Calculated properties

1. amorphous Si2N2O with NH2, OH and NH surface densities of 1.7, 3.4 and 3.4 nm⁻², respectively, etch step (*NH)2(*O)Si(OH) + HCl(g) → (*NH)2(*O)SiCl + H2O(g) (HCl replacing OH), Si site, starting coordination 2 O (1.62, 1.66 Å) + 2 N (1.70, 1.73 Å), rupture of the 1.62 Å bond, lateral cell area 1.18 nm²: r²SCAN+rVV10 (remark: not checked against measurements; a proton is already shared or passed in the adsorbed state; one patch of a glass that a learned potential made; one site of one small amorphous model; the surface is metastable, as it has a lower form) binding energy of the reactant to the surface (negative if bound) -0.85 eV
2. Si(SiH3)(OH)2-H cluster (silicon model) with its Si-H bond oxidized by H2O2 and F⁻ in aqueous solution, 3 additional explicit water molecules, 1 M preassociated etchant, stepwise oxidation: ωB97M-V/SMD//B3LYP-D4 (remark: this method missed its lab check; probably too high, as this functional overestimates saddles with a long O-O bond) free energy of the second transition state with respect to the isolated reactants, H–O bond making, Si–H bond breaking, O–O bond breaking and 2 H transfers, 25 °C 102.5 kJ/mol
3. reaction Zr(CH3O)(MeCp)2(CH3)* → Zr(CH3O)(MeCp)2(CH2)* + H* on Si-terminated ZrSi2(021) (axes c < a < b): optB88-vdW//rev-vdW-DF2 (remark: this method puts whole depositions too far uphill) ΔE of reaction with adsorbates at infinite separation -0.86 eV
4. bare buckled-dimer Ge(100)-p(2×2) surface, band of the umbrella of CH3 bonded to N (4 modes per cell) at the reacting site after the step Hf(NEtMe)4 → Hf(NEtMe)3* + NEtMe*, cell area 1.3 nm²: rev-vdW-DF2 (remark: not checked against measurements; the product may have lower forms) infrared intensity per cell for polarization perpendicular to the surface 5.0 km/mol
5. 4H-silicon carbide, complex of aluminum replacing silicon and boron replacing silicon (Al_{Si}–B_{Si}), 4H polytype, charge 0, on the Si site with 4 C at 1.88 to 1.89 Å and the Si site with 4 C at 1.89 to 1.90 Å, atom: Al with 4 C at 1.97 to 2.05 Å, part of the defect: r²SCAN ΔSCF (remark: such values missed their lab check, which had only other elements) Al 2p binding energy minus that of aluminum substituting for silicon in charge state -1 0.63 eV, initial-state contribution to the Al 2p core-level shift relative to substitutional Al on the Si site in charge state -1 0.78 eV, final-state relaxation contribution to the Al 2p BE shift (reference: Al on the Si sublattice at charge -1) -0.15 eV
6. Y at the [-111] Σ13 (431) symmetric tilt grain boundary in bcc Mo, areal solute density 1/1.01 nm⁻²: PBEsol (remark: the same calculation in r2SCAN missed its lab check) ΔE_seg for the most stable segregation site, bulk Mo substitutional reference (negative = attractive) -1.54 eV
7. fluorinated α-Al2O3(0001), with 10.2 F per nm², reaction Al(HCOO)* + F* + HCOOH(g) → Al(HCOO)2* + HF(g) at a top Al atom (originally bonded to 3 F and 3 O), in a rebuilt form of the surface, 1.37 nm² cell: RPBE//r²SCAN+rVV10 (remark: not checked against measurements; the surface has many rebuilt forms, and lower ones may exist) ligand-uptake reaction energy 0.18 eV
8. gaseous MoO2(OH), name: hydroxodioxomolybdenum: G0W0@ωB97X-D3(BJ)//ωB97X-D3(BJ) (remark: not checked against measurements) negative of the energy of occupied level 1 relative to vacuum, counted from the highest, degenerate levels grouped 9.3 eV, negative of the energy of occupied level 2 relative to vacuum, counted from the highest, degenerate levels grouped 11.5 eV, negative of the energy of occupied level 3 relative to vacuum, counted from the highest, degenerate levels grouped 12.2 eV, negative of the energy of occupied level 4 relative to vacuum, counted from the highest, degenerate levels grouped 12.4 eV, negative of the energy of occupied level 5 relative to vacuum, counted from the highest, degenerate levels grouped 13.0 eV, negative of the energy of occupied level 6 relative to vacuum, counted from the highest, degenerate levels grouped 13.3 eV
9. clean rutile SnO2 (110) surface, ordered monolayer of the sulfonic acid C18H38O3S (R-SO3H → RSO3* + H*, R = octadecyl, H* on a surface anion): optB88-vdW on rev-vdW-DF2 geometries (remark: not checked against measurements; sensitive to the slab's thickness; a small difference, which magnifies errors) reaction energy per additional molecule as coverage goes from 2.33 to 3.11 nm⁻² (negative if favourable) -4.1 eV
10. Ca adatom on freestanding 1H-MoS2 (monolayer) with one Mo atom substituted by Re, adsorbed state, 81-atom supercell of the sheet: r²SCAN+rVV10 HOMO level, with the atom-side vacuum level as zero -3.48 eV, lowest unoccupied eigenvalue aligned to the electrostatic vacuum potential on the atom's side -3.28 eV
11. reaction Al(N(CH3)2)(Me-amd)* → Al(Me-amd)* + N(CH3)2* on Al/Cu-terminated η2-CuAl(001) (axes b < c < a), Me-amd: N,N'-dimethylacetamidinate: r²SCAN+rVV10//rev-vdW-DF2 (remark: this method puts whole depositions too far uphill) ΔE of reaction with adsorbates at infinite separation 0.63 eV
12. wurtzite ZnO (P63mc), Ag on Zn's site next to Ga on Zn's site, charge +1, spin 1/2, about C1 symmetry, nucleus: O with 4 Zn at 1.97 to 2.02 Å, 3.04 Å from the atom with the most spin: HSE06 p-projected spin magnetization within the atom's PAW sphere 0.011 electrons
13. cubic Y2O3 (Ia-3), Hf on Y's site next to Si on Y's site, charge 0, on the Y site with 6 O at 2.25 to 2.33 Å, atom: Hf with 6 O at 2.03 to 2.23 Å, part of the defect: PBEsol ΔSCF on r²SCAN geometries (remark: such values missed their lab check, which had only other elements; the frozen core may make Hf's shifts 10 to 20% too large) Hf 4f binding energy minus that of hafnium substituting for yttrium in charge state +1 -0.57 eV
14. amorphous Al2O3 on amorphous InGa3Zn2O8, Ga atom (bonded to 4 O at 1.92 to 2.09 Å and 1 Zn at 2.56 Å; 1.6 Å from the defect's centre; 5.4 Å into the amorphous InGa3Zn2O8 from the interface) at an O vacancy (charge 0; 6.5 Å into the amorphous InGa3Zn2O8 from the interface) in a stack: PBEsol ΔSCF on HSE06 geometries (remark: atoms' shifts narrowly missed their lab check; one small model of the interface) Ga 2p XPS peak shift toward higher binding energy from the average position inside the amorphous InGa3Zn2O8 before the defect is introduced -0.53 eV, initial-state (IS) core-level shift ΔEIS of Ga 2p, with the mean binding energy inside the defect-free amorphous InGa3Zn2O8 taken as zero 0.13 eV, screening contribution to the Ga 2p binding-energy shift with respect to the average inside the a-InGa3Zn2O8 without the defect -0.66 eV
15. a free-standing (011) film of 8 cation layers cut from polar orthorhombic (Pca21) HfO2, polar axis c, with 3 × (O replaced by NH) on each face per 37 Å² cell: r²SCAN+rVV10 (remark: not checked against measurements; it may have no barrier to the lower form; sensitive to the arrangement of H; only metastable; the k-mesh can miss a band edge) ionization energy of the negative polar surface 4.54 eV, E_vac − E_CBM at the negative polar face 1.78 eV
16. gallium(III) nitride, complex of magnesium replacing gallium and zinc replacing gallium (Mg_{Ga}–Zn_{Ga}), charge -1, spin 1/2, about C1 symmetry, nucleus: N with 3 Ga at 1.92 to 1.94 Å and 1 Zn at 2.01 Å, 3.15 Å from the atom with the most spin: PBEsol on HSE06 geometries ¹⁴N isotropic hyperfine coupling constant 7.38 MHz, ¹⁴N dipolar HFCC A_dip (A∥ = A_iso + 2A_dip) 6.05 MHz, ¹⁴N quadrupole coupling constant e²qQ/h 0.48 MHz, local spin population from Voronoi analysis 0.122 electrons
17. O at a subsurface interstitial site of Si-terminated PtSi(011), in the b < a < c setting, O surface density 1.3 atoms/nm², most stable site in the first 2.37 Å below the surface: rev-vdW-DF2 (remark: metastable, as a structure with a displaced host atom lies lower) Δz of O from the topmost clean-surface atoms (positive outward) -2.64 angstrom, closest oxygen–silicon contact distance 1.71 angstrom, net Bader charge of O -1.52 e
18. Ni2Al3 intermetallic (P-3m1), interstitial phosphorus (P_{i}), P pushes one Al aside and takes its lattice position, P2 atmosphere at 1 bar, barring compound formation: PBEsol on rescaled r²SCAN geometries (remark: not checked against measurements; beyond the dilute limit, so only a formal value) log₁₀ ceq (dissolved P atoms per host atom, T = 100 °C) 1.6, log₁₀ ceq (dissolved P atoms per host atom, T = 400 °C) -1.2
19. Co atom inserted into amorphous TeO2, averaged over cells with only the lowest-energy site of each counted: r²SCAN+rVV10 on r²SCAN geometries (remark: not checked against measurements; a learned potential made the glass; charge or spin leaves the guest in some cells) transition level ε(0/-1) measured from the VBM 2.40 eV
20. polar orthorhombic (Pca21) Hf0.5Zr0.5O2 with Ca on 6.25% of the cation sites and compensating vacancies on 3.12% of the O sites, (001) film at +2% biaxial strain, one quasi-random Hf15Zr15Ca2O62 cell, lowest unconstrained path found for polarization reversal in 32 formula units: r²SCAN (remark: not checked against measurements; its saddle is one of uniform reversal) activation barrier for ferroelectric switching 26.7 meV per formula unit
21. cyclo[C(CH2CH3)(SiH3)CHCHCHCH]* + * → cyclo[C(CH2CH3)(SiH2)CHCHCHCH]* + H* on CoSi2(110) (Co/Si-terminated): harmonic transition-state theory on rev-vdW-DF2 (remark: this method missed its lab check on barriers; the barrier may be too low, as DFT didn't follow the whole path; it probably has a faster way to split) log₁₀ of the forward rate constant kf (s⁻¹) at 200 °C 1.2, log₁₀ of the forward rate constant kf (s⁻¹) at 300 °C 3.1, log₁₀ of the forward rate constant kf (s⁻¹) at 400 °C 4.4, log10 of the reverse rate constant in s⁻¹ at 300 °C, per site at unit coverages -1.3, log10 of the reactive sticking coefficient at 300 °C -2.2
22. Co grain-boundary diffusion in the Σ = 11 (113)[1-10] symmetric tilt GB of FCC Cu: PBEsol (remark: the same calculation in r2SCAN missed its lab check) energy penalty for substitutional occupancy by Co relative to its most stable state there 0.00 eV, relative stability of the Co_Cu–V_Cu pair (energy above the most stable Co state there) 1.11 eV, relative energy of the Co interstitial or interstitialcy, referenced to the most stable Co state there 2.08 eV
23. an extra V atom in amorphous Ni55W45, relaxed from the largest voids, mean over sites: r²SCAN (remark: this method missed its lab check; a learned potential made the glass; single hops understate the barrier to diffusion) lowest barrier for a single hop 2.44 eV
24. a-Si3N4 (4.3 F nm⁻², 4.3 NH nm⁻²), etch step ClF3(g) → ClF2 (on a further N) + F (on the site's own Si), with none of the surface's bonds parted (the first reaction of ClF3 near the Si-N back bond of (*N)SiF3; once the site has reacted with 2 HF), initial-state d(Si–F) = 1.57, 1.58, 1.58 Å, d(Si–N) = 1.67 Å, 1.16 nm² surface cell: RPBE//r²SCAN+rVV10 (remark: r2SCAN+rVV10 missed its lab check on barriers; another bond may react more easily; its edge-sharing tetrahedra may be unusually reactive; one patch of a glass that a learned potential made; one site of one small amorphous model; the surface is metastable, as it has a lower form) activation energy from the adsorbed state 0.13 eV, barrier height relative to the separated reactants -0.25 eV